Computed values

Within r²SCAN, wurtzite AlAs (space group P63mc) is found to have a high-frequency dielectric constant ε_∞ (r2SCAN) of 8.18. As measured, AlAs (sphalerite, F-43m) has an electronic permittivity of 8.16 (extrapolated to high frequency).
Within r²SCAN, Ta2Mg5CaO2N6 (space group Pc, monoclinic) is found to have a volume per atom of 11 Å^3/atom.